Calculated properties

AMSET without the carriers' screening of phonons (r²SCAN's bands fitted to HSE06's, with spin-orbit coupling) predicts that strontium aluminum arsenide (Sr₃Al₂As₄) (C2/c, no. 15) has a relative contribution of polar optical phonons to hole scattering in the pure crystal at 600 K of 99 %, a ratio of the maximum p-type power factor along the best axis to the worst-axis power factor at the same carrier concentration (AMSET, 600 K) of 4.7, a maximum p-type power factor along the best axis at 600 K from AMSET of 7.5 μW/(cm K²), a σ (p = 10¹⁹ cm⁻³, 600 K, AMSET) of 33 S/cm and a hole mobility at p = 10¹⁹ cm⁻³ and 600 K (AMSET) of 21 cm²/(V s).

AMSET without the carriers' screening of phonons (r²SCAN's bands fitted to HSE06's, with spin-orbit coupling) gives cubic antiperovskite Ca₃BiN a relative contribution of polar optical phonons to hole scattering in the pure crystal at 600 K of 99 %, a ratio of the maximum p-type power factor along the best axis to the worst-axis power factor at the same carrier concentration (AMSET, 600 K) of 1.0, a maximum p-type power factor along the best axis at 600 K from AMSET of 6.7 μW/(cm K²), a σ (p = 10¹⁹ cm⁻³, 600 K, AMSET) of 138 S/cm and a hole mobility at p = 10¹⁹ cm⁻³ and 600 K (AMSET) of 86 cm²/(V s).

AMSET without the carriers' screening of phonons (r²SCAN's bands fitted to HSE06's, with spin-orbit coupling) predicts that lithium platinum oxide (Li₂PtO₂) (Immm, no. 71) has a relative contribution of polar optical phonons to hole scattering in the pure crystal at 600 K of 98 %, a ratio of the maximum p-type power factor along the best axis to the worst-axis power factor at the same carrier concentration (AMSET, 600 K) of 10.6, a maximum p-type power factor along the best axis at 600 K from AMSET of 12.3 μW/(cm K²), a σ (p = 10¹⁹ cm⁻³, 600 K, AMSET) of 4 S/cm and a hole mobility at p = 10¹⁹ cm⁻³ and 600 K (AMSET) of 3 cm²/(V s).

AMSET without the carriers' screening of phonons (r²SCAN's bands fitted to HSE06's, with spin-orbit coupling) predicts that RbBiTe2 (R-3m) has a relative contribution of polar optical phonons to hole scattering in the pure crystal at 600 K of 95 %, a ratio of the maximum p-type power factor along the best axis to the worst-axis power factor at the same carrier concentration (AMSET, 600 K) of 13.2, a maximum p-type power factor along the best axis at 600 K from AMSET of 7.8 μW/(cm K²), a σ (p = 10¹⁹ cm⁻³, 600 K, AMSET) of 4 S/cm and a hole mobility at p = 10¹⁹ cm⁻³ and 600 K (AMSET) of 2 cm²/(V s).

AMSET without the carriers' screening of phonons (r²SCAN's bands fitted to HSE06's, with spin-orbit coupling) gives CaBi4O9 (P2/c) a relative contribution of polar optical phonons to hole scattering in the pure crystal at 600 K of 97 %, a ratio of the maximum p-type power factor along the best axis to the worst-axis power factor at the same carrier concentration (AMSET, 600 K) of 17.5, a maximum p-type power factor along the best axis at 600 K from AMSET of 3.9 μW/(cm K²), a σ (p = 10¹⁹ cm⁻³, 600 K, AMSET) of 1 S/cm and a hole mobility at p = 10¹⁹ cm⁻³ and 600 K (AMSET) of 1 cm²/(V s).

AMSET without the carriers' screening of phonons (r²SCAN's bands fitted to HSE06's, with spin-orbit coupling) gives strontium niobium oxide (SrNb₈O₁₄) (Pbam, no. 55) a relative contribution of polar optical phonons to hole scattering in the pure crystal at 600 K of 96 %, a ratio of the maximum p-type power factor along the best axis to the worst-axis power factor at the same carrier concentration (AMSET, 600 K) of 2.7, a maximum p-type power factor along the best axis at 600 K from AMSET of 3.8 μW/(cm K²), a σ (p = 10¹⁹ cm⁻³, 600 K, AMSET) of 1 S/cm and a hole mobility at p = 10¹⁹ cm⁻³ and 600 K (AMSET) of 1 cm²/(V s).

AMSET without the carriers' screening of phonons (r²SCAN's bands fitted to HSE06's, with spin-orbit coupling) predicts that CdSiSb2 (I-42d) has a relative contribution of polar optical phonons to hole scattering in the pure crystal at 600 K of 86 %, a ratio of the maximum p-type power factor along the best axis to the worst-axis power factor at the same carrier concentration (AMSET, 600 K) of 1.2, a maximum p-type power factor along the best axis at 600 K from AMSET of 39.9 μW/(cm K²), a σ (p = 10¹⁹ cm⁻³, 600 K, AMSET) of 269 S/cm and a hole mobility at p = 10¹⁹ cm⁻³ and 600 K (AMSET) of 168 cm²/(V s).

AMSET without the carriers' screening of phonons (r²SCAN's bands fitted to HSE06's, with spin-orbit coupling) predicts that Ba₃NbAs₃O (Pnma, no. 62) has a relative contribution of polar optical phonons to hole scattering in the pure crystal at 600 K of 97 %, a ratio of the maximum p-type power factor along the best axis to the worst-axis power factor at the same carrier concentration (AMSET, 600 K) of 2.2, a maximum p-type power factor along the best axis at 600 K from AMSET of 3.1 μW/(cm K²), a σ (p = 10¹⁹ cm⁻³, 600 K, AMSET) of 8 S/cm and a hole mobility at p = 10¹⁹ cm⁻³ and 600 K (AMSET) of 5 cm²/(V s).

AMSET without the carriers' screening of phonons (r²SCAN's bands fitted to HSE06's, with spin-orbit coupling) predicts that Mg₂ZnBN₃ (P6₃/mmc, no. 194) has a relative contribution of polar optical phonons to hole scattering in the pure crystal at 600 K of 95 %, a ratio of the maximum p-type power factor along the best axis to the worst-axis power factor at the same carrier concentration (AMSET, 600 K) of 1000, a maximum p-type power factor along the best axis at 600 K from AMSET of 10.3 μW/(cm K²), a σ (p = 10¹⁹ cm⁻³, 600 K, AMSET) of 11 S/cm and a hole mobility at p = 10¹⁹ cm⁻³ and 600 K (AMSET) of 7 cm²/(V s).

AMSET without the carriers' screening of phonons (r²SCAN's bands fitted to HSE06's, with spin-orbit coupling) gives α-Bi₂Te₃ (temperature: 600, bands: hse06, carriers: holes, doping: 19) a relative contribution of polar optical phonons to hole scattering in the pure crystal at 600 K of 76 %, a 1/τ_POP (holes, pure crystal, 600 K) of 95.0 per ps and an AMSET-predicted Seebeck coefficient α at n_h = 10¹⁹ cm⁻³ and T = 600 K of 139 μV K⁻¹.

AMSET without the carriers' screening of phonons (r²SCAN's bands fitted to HSE06's, with spin-orbit coupling) predicts that BiScS3 (R3c) has a relative contribution of polar optical phonons to hole scattering in the pure crystal at 600 K of 98 %, a ratio of the maximum p-type power factor along the best axis to the worst-axis power factor at the same carrier concentration (AMSET, 600 K) of 1.8, a maximum p-type power factor along the best axis at 600 K from AMSET of 9.8 μW/(cm K²), a σ (p = 10¹⁹ cm⁻³, 600 K, AMSET) of 8 S/cm and a hole mobility at p = 10¹⁹ cm⁻³ and 600 K (AMSET) of 5 cm²/(V s).

AMSET without the carriers' screening of phonons (r²SCAN's bands fitted to HSE06's, with spin-orbit coupling) predicts that calcium lead oxide (CaPb₂O₃) (Pnma, no. 62) has a relative contribution of polar optical phonons to hole scattering in the pure crystal at 600 K of 94 %, a ratio of the maximum p-type power factor along the best axis to the worst-axis power factor at the same carrier concentration (AMSET, 600 K) of 58.2, a maximum p-type power factor along the best axis at 600 K from AMSET of 5.6 μW/(cm K²), a σ (p = 10¹⁹ cm⁻³, 600 K, AMSET) of 2 S/cm and a hole mobility at p = 10¹⁹ cm⁻³ and 600 K (AMSET) of 1 cm²/(V s).

AMSET without the carriers' screening of phonons (r²SCAN's bands fitted to HSE06's, without spin-orbit coupling) gives copper indium gallium telluride (Cu₂InGaTe₄) (I-4, no. 82) (temperature: 600, bands: hse06, carriers: holes, doping: 19) a relative contribution of polar optical phonons to hole scattering in the pure crystal at 600 K of 85 %, a 1/τ_POP (holes, pure crystal, 600 K) of 43.6 per ps, a σ (p = 10¹⁹ cm⁻³, 600 K, AMSET) of 89 S/cm and an AMSET-predicted Seebeck coefficient α at n_h = 10¹⁹ cm⁻³ and T = 600 K of 439 μV K⁻¹.

AMSET without the carriers' screening of phonons (r²SCAN's bands fitted to HSE06's, with spin-orbit coupling) gives gamma-In₂Se₃ a relative contribution of polar optical phonons to hole scattering in the pure crystal at 600 K of 97 %, a ratio of the maximum p-type power factor along the best axis to the worst-axis power factor at the same carrier concentration (AMSET, 600 K) of 1.5, a maximum p-type power factor along the best axis at 600 K from AMSET of 3.4 μW/(cm K²), a σ (p = 10¹⁹ cm⁻³, 600 K, AMSET) of 3 S/cm and a hole mobility at p = 10¹⁹ cm⁻³ and 600 K (AMSET) of 2 cm²/(V s).

AMSET without the carriers' screening of phonons (r²SCAN's bands fitted to HSE06's, with spin-orbit coupling) gives Cu₂MgGeTe₄ (I-42m, no. 121) a relative contribution of polar optical phonons to hole scattering in the pure crystal at 600 K of 86 %, a ratio of the maximum p-type power factor along the best axis to the worst-axis power factor at the same carrier concentration (AMSET, 600 K) of 1.0, a maximum p-type power factor along the best axis at 600 K from AMSET of 34.9 μW/(cm K²), a σ (p = 10¹⁹ cm⁻³, 600 K, AMSET) of 156 S/cm and a hole mobility at p = 10¹⁹ cm⁻³ and 600 K (AMSET) of 97 cm²/(V s).

AMSET without the carriers' screening of phonons (r²SCAN's bands fitted to HSE06's, with spin-orbit coupling) gives IrTe₆I₃ (R-3c, no. 167) (temperature: 600, bands: hse06, carriers: holes, doping: 19) a relative contribution of polar optical phonons to hole scattering in the pure crystal at 600 K of 89 %, a 1/τ_POP (holes, pure crystal, 600 K) of 167.8 per ps, a σ (p = 10¹⁹ cm⁻³, 600 K, AMSET) of 17 S/cm and an AMSET-predicted Seebeck coefficient α at n_h = 10¹⁹ cm⁻³ and T = 600 K of 451 μV K⁻¹.

AMSET without the carriers' screening of phonons (r²SCAN's bands fitted to HSE06's, with spin-orbit coupling) predicts that CuPdSbS3 (P212121) has a relative contribution of polar optical phonons to hole scattering in the pure crystal at 600 K of 92 %, a ratio of the maximum p-type power factor along the best axis to the worst-axis power factor at the same carrier concentration (AMSET, 600 K) of 1.7, a maximum p-type power factor along the best axis at 600 K from AMSET of 22.9 μW/(cm K²), a σ (p = 10¹⁹ cm⁻³, 600 K, AMSET) of 23 S/cm and a hole mobility at p = 10¹⁹ cm⁻³ and 600 K (AMSET) of 15 cm²/(V s).

AMSET without the carriers' screening of phonons (r²SCAN's bands fitted to HSE06's, with spin-orbit coupling) gives tetragonal TlInSe₂ a relative contribution of polar optical phonons to hole scattering in the pure crystal at 600 K of 96 %, a ratio of the maximum p-type power factor along the best axis to the worst-axis power factor at the same carrier concentration (AMSET, 600 K) of 2.7, a maximum p-type power factor along the best axis at 600 K from AMSET of 3.7 μW/(cm K²), a σ (p = 10¹⁹ cm⁻³, 600 K, AMSET) of 17 S/cm and a hole mobility at p = 10¹⁹ cm⁻³ and 600 K (AMSET) of 10 cm²/(V s).

AMSET without the carriers' screening of phonons (r²SCAN's bands fitted to HSE06's, with spin-orbit coupling) predicts that Mg₂TeSe (R3m, no. 160) has a relative contribution of polar optical phonons to hole scattering in the pure crystal at 600 K of 87 %, a ratio of the maximum p-type power factor along the best axis to the worst-axis power factor at the same carrier concentration (AMSET, 600 K) of 110.1, a maximum p-type power factor along the best axis at 600 K from AMSET of 6.4 μW/(cm K²), a σ (p = 10¹⁹ cm⁻³, 600 K, AMSET) of 15 S/cm and a hole mobility at p = 10¹⁹ cm⁻³ and 600 K (AMSET) of 10 cm²/(V s).

AMSET without the carriers' screening of phonons (r²SCAN's bands fitted to HSE06's, with spin-orbit coupling) predicts that AgIn5Te8 (P-42m) has a relative contribution of polar optical phonons to hole scattering in the pure crystal at 600 K of 88 %, a ratio of the maximum p-type power factor along the best axis to the worst-axis power factor at the same carrier concentration (AMSET, 600 K) of 250.7, a maximum p-type power factor along the best axis at 600 K from AMSET of 19.0 μW/(cm K²), a σ (p = 10¹⁹ cm⁻³, 600 K, AMSET) of 22 S/cm and a hole mobility at p = 10¹⁹ cm⁻³ and 600 K (AMSET) of 14 cm²/(V s).

AMSET without the carriers' screening of phonons (r²SCAN's bands fitted to HSE06's, with spin-orbit coupling) predicts that lutetium bismuth telluride (LuBiTe₃) (R3m, no. 160) has a relative contribution of polar optical phonons to hole scattering in the pure crystal at 600 K of 93 %, a ratio of the maximum p-type power factor along the best axis to the worst-axis power factor at the same carrier concentration (AMSET, 600 K) of 2.9, a maximum p-type power factor along the best axis at 600 K from AMSET of 12.9 μW/(cm K²), a σ (p = 10¹⁹ cm⁻³, 600 K, AMSET) of 91 S/cm and a hole mobility at p = 10¹⁹ cm⁻³ and 600 K (AMSET) of 43 cm²/(V s).

AMSET without the carriers' screening of phonons (r²SCAN's bands fitted to HSE06's, with spin-orbit coupling) gives orthorhombic BeSiN₂ (Pna2₁, no. 33) a relative contribution of polar optical phonons to hole scattering in the pure crystal at 600 K of 89 %, a ratio of the maximum p-type power factor along the best axis to the worst-axis power factor at the same carrier concentration (AMSET, 600 K) of 1.3, a maximum p-type power factor along the best axis at 600 K from AMSET of 12.1 μW/(cm K²), a σ (p = 10¹⁹ cm⁻³, 600 K, AMSET) of 9 S/cm and a hole mobility at p = 10¹⁹ cm⁻³ and 600 K (AMSET) of 6 cm²/(V s).

AMSET without the carriers' screening of phonons (r²SCAN's bands fitted to HSE06's, with spin-orbit coupling) predicts that potassium platinum selenide (K₂PtSe₂) (Immm, no. 71) has a relative contribution of polar optical phonons to hole scattering in the pure crystal at 600 K of 95 %, a ratio of the maximum p-type power factor along the best axis to the worst-axis power factor at the same carrier concentration (AMSET, 600 K) of 41.2, a maximum p-type power factor along the best axis at 600 K from AMSET of 29.0 μW/(cm K²), a σ (p = 10¹⁹ cm⁻³, 600 K, AMSET) of 3 S/cm and a hole mobility at p = 10¹⁹ cm⁻³ and 600 K (AMSET) of 2 cm²/(V s).

AMSET without the carriers' screening of phonons (r²SCAN's bands fitted to HSE06's, with spin-orbit coupling) predicts that 1T-GeI₂ has a relative contribution of polar optical phonons to hole scattering in the pure crystal at 600 K of 89 %, a ratio of the maximum p-type power factor along the best axis to the worst-axis power factor at the same carrier concentration (AMSET, 600 K) of 2.1, a maximum p-type power factor along the best axis at 600 K from AMSET of 9.1 μW/(cm K²), a σ (p = 10¹⁹ cm⁻³, 600 K, AMSET) of 5 S/cm and a hole mobility at p = 10¹⁹ cm⁻³ and 600 K (AMSET) of 3 cm²/(V s).

AMSET without the carriers' screening of phonons (r²SCAN's bands fitted to HSE06's, with spin-orbit coupling) predicts that SbSe₂ (Cmc2₁, no. 36) has a relative contribution of polar optical phonons to hole scattering in the pure crystal at 600 K of 94 %, a ratio of the maximum p-type power factor along the best axis to the worst-axis power factor at the same carrier concentration (AMSET, 600 K) of 2.2, a maximum p-type power factor along the best axis at 600 K from AMSET of 14.8 μW/(cm K²), a σ (p = 10¹⁹ cm⁻³, 600 K, AMSET) of 29 S/cm and a hole mobility at p = 10¹⁹ cm⁻³ and 600 K (AMSET) of 18 cm²/(V s).

AMSET without the carriers' screening of phonons (r²SCAN's bands fitted to HSE06's, with spin-orbit coupling) gives chalcopyrite AgGaS₂ (I-42d, no. 122) a relative contribution of polar optical phonons to hole scattering in the pure crystal at 600 K of 90 %, a ratio of the maximum p-type power factor along the best axis to the worst-axis power factor at the same carrier concentration (AMSET, 600 K) of 1.6, a maximum p-type power factor along the best axis at 600 K from AMSET of 11.7 μW/(cm K²), a σ (p = 10¹⁹ cm⁻³, 600 K, AMSET) of 8 S/cm and a hole mobility at p = 10¹⁹ cm⁻³ and 600 K (AMSET) of 5 cm²/(V s).

AMSET without the carriers' screening of phonons (r²SCAN's bands fitted to HSE06's, with spin-orbit coupling) gives chalcopyrite ZnSnP₂ a relative contribution of polar optical phonons to hole scattering in the pure crystal at 600 K of 86 %, a ratio of the maximum p-type power factor along the best axis to the worst-axis power factor at the same carrier concentration (AMSET, 600 K) of 1.1, a maximum p-type power factor along the best axis at 600 K from AMSET of 54.4 μW/(cm K²), a σ (p = 10¹⁹ cm⁻³, 600 K, AMSET) of 92 S/cm and a hole mobility at p = 10¹⁹ cm⁻³ and 600 K (AMSET) of 57 cm²/(V s).

AMSET without the carriers' screening of phonons (r²SCAN's bands fitted to HSE06's, without spin-orbit coupling) predicts that chalcopyrite CuGaTe₂ (I-42d, no. 122) (temperature: 600, bands: hse06, carriers: holes, doping: 19) has a relative contribution of polar optical phonons to hole scattering in the pure crystal at 600 K of 85 %, a 1/τ_POP (holes, pure crystal, 600 K) of 39.7 per ps, a σ (p = 10¹⁹ cm⁻³, 600 K, AMSET) of 90 S/cm and an AMSET-predicted Seebeck coefficient α at n_h = 10¹⁹ cm⁻³ and T = 600 K of 438 μV K⁻¹.

AMSET without the carriers' screening of phonons (r²SCAN's bands fitted to HSE06's, with spin-orbit coupling) predicts that GaAl4Sb5 (Imm2) has a relative contribution of polar optical phonons to hole scattering in the pure crystal at 600 K of 85 %, a ratio of the maximum p-type power factor along the best axis to the worst-axis power factor at the same carrier concentration (AMSET, 600 K) of 1.1, a maximum p-type power factor along the best axis at 600 K from AMSET of 36.5 μW/(cm K²), a σ (p = 10¹⁹ cm⁻³, 600 K, AMSET) of 202 S/cm and a hole mobility at p = 10¹⁹ cm⁻³ and 600 K (AMSET) of 126 cm²/(V s).

AMSET without the carriers' screening of phonons (r²SCAN's bands fitted to HSE06's, with spin-orbit coupling) predicts that Cd₄Te₂SeS (I-42m, no. 121) has a relative contribution of polar optical phonons to hole scattering in the pure crystal at 600 K of 95 %, a ratio of the maximum p-type power factor along the best axis to the worst-axis power factor at the same carrier concentration (AMSET, 600 K) of 1.4, a maximum p-type power factor along the best axis at 600 K from AMSET of 8.5 μW/(cm K²), a σ (p = 10¹⁹ cm⁻³, 600 K, AMSET) of 26 S/cm and a hole mobility at p = 10¹⁹ cm⁻³ and 600 K (AMSET) of 17 cm²/(V s).

AMSET without the carriers' screening of phonons (r²SCAN's bands fitted to HSE06's, with spin-orbit coupling) gives Pb₂TeS (R-3m, no. 166) a relative contribution of polar optical phonons to hole scattering in the pure crystal at 600 K of 98 %, a ratio of the maximum p-type power factor along the best axis to the worst-axis power factor at the same carrier concentration (AMSET, 600 K) of 1.2, a maximum p-type power factor along the best axis at 600 K from AMSET of 21.4 μW/(cm K²), a σ (p = 10¹⁹ cm⁻³, 600 K, AMSET) of 172 S/cm and a hole mobility at p = 10¹⁹ cm⁻³ and 600 K (AMSET) of 107 cm²/(V s).

AMSET without the carriers' screening of phonons (r²SCAN's bands fitted to HSE06's, with spin-orbit coupling) predicts that Al₂SbP (I-42d, no. 122) has a relative contribution of polar optical phonons to hole scattering in the pure crystal at 600 K of 86 %, a ratio of the maximum p-type power factor along the best axis to the worst-axis power factor at the same carrier concentration (AMSET, 600 K) of 1.2, a maximum p-type power factor along the best axis at 600 K from AMSET of 35.5 μW/(cm K²), a σ (p = 10¹⁹ cm⁻³, 600 K, AMSET) of 50 S/cm and a hole mobility at p = 10¹⁹ cm⁻³ and 600 K (AMSET) of 31 cm²/(V s).